DFT results

We ran LAK on r²SCAN geometries on a Zn atom (bonded to 5 O; 2.40 Å from the defect) at interstitial H (charge +1; as a hydroxyl; nearest metals Zn at 2.2 Å, Zn at 2.4 Å, Zn at 2.7 Å, In at 2.7 Å and In at 2.9 Å) in am-InGaZnO4 (remark: such values missed their lab check; a learned potential made the glass) and found that its ⁶⁷Zn quadrupolar coupling constant C_Q is 21.2 MHz. When the aqueous oxidation of the Si-Si bond of Si(OH)3-SiH3 (a cluster model of silicon) by HO2⁻ (4 further explicit waters, etchant at 1 mol/L, multistep oxidation) is calculated with B3LYP-D4/C-PCM (remark: this method missed its lab check), the increase in Gibbs energy at 25 °C across the pair of points setting the barrier in ωB97M-V is 50.3 kJ/mol. We ran HSE06 on orthorhombic ZrVP [Pnma] (r2SCAN structure, axes b < a < c) and found that its areal ballistic conductance for transport normal to the (111) plane is 0.271 ×10¹⁵ S/m². We ran transition-state theory on rev-vdW-DF2//r²SCAN+rVV10 (no better than guessing on published processes) on the initial uptake of dicarbonyl(methylcyclopentadienyl)(nitrosyl)molybdenum with no inhibitor on a-Si3N4 with 4.3×10¹⁴ cm⁻² NH2 and 4.3×10¹⁴ cm⁻² NH versus a-SiO2 with 4.1×10¹⁴ cm⁻² OH (precursor at 10 Pa) (remark: this method missed its lab check on sticking probabilities; first steps on ideal surfaces, not a film's selectivity; one patch of a glass that a learned potential made; the slab has a lower form; this approach missed its lab check on selectivity) and found that its log10 of the relative uptake rate, Si3N4 vs. SiO2, at 150 °C is 2.5, its log10 of the relative uptake rate, Si3N4 vs. SiO2, at 250 °C is 1.9 and its log10 of the relative uptake rate, Si3N4 vs. SiO2, at 350 °C is 1.5.